With PBEsol, we obtain for LuBiO$_4$ in C2/c, #15 a volume of 13 Å³ per atom.